Computed values

Within HSE12s+SOC, HfNbC2 in R3m (same cell size and shape as TiNbC2) is found to have a computed E_gap of 0.00 eV.
Rb4Br3I in Cmmm was studied in PET-MAD-S 1.6 (machine-learned potential), where its formation energy equals -2.03 eV/atom.
Within r2SCAN, GaAl3N3P in Amm2 is found to have a volume of 12.8 Å3/atom.
Cs2HgI in Cmcm was studied in LDA (remark: doubtful: it includes the strain energy of another functional's geometry), where its formation energy equals -0.97 eV/atom.
Ti5Cu3 in P4/mmm was studied in HISS, where its near-Fermi-level density of states (DOS, window half-width ≈ 0.2 eV) equals 0.465 states/eV per atom.
Within MS-PBEl, CaNi2Si2N in I4/mmm is found to have a near-Fermi-level density of states (DOS, window half-width ≈ 0.2 eV) of 0.315 states/eV per atom.
Within HSE06, SnCO2Cl in C2/m is found to have a computed E_gap of 3.52 eV.
RbMgAsBr3Cl3 in P1 was studied in r2SCAN+SOC, where its formation energy equals -1.46 eV/atom.